{"compound": "YVS4", "space_group": "P-1", "method": "r²SCAN+D3(BJ)", "remark": "without LO-TO splitting", "highest optical phonon frequency at Γ [1/cm]": 537}
{"compound": "eta-Ti3N2", "method": "r²SCAN", "remark": "without LO-TO splitting", "highest optical phonon frequency at Γ [1/cm]": 545}
{"compound": "SrBi2ZrO6", "space_group": "R-3", "method": "r²SCAN", "remark": "without LO-TO splitting", "highest optical phonon frequency at Γ [1/cm]": 648}
{"compound": "Sc3Ir2Ag", "space_group": "Cmmm", "method": "MACE-MPA-0 (machine-learned potential)", "remark": "without LO-TO splitting", "highest optical phonon frequency at Γ [1/cm]": 241}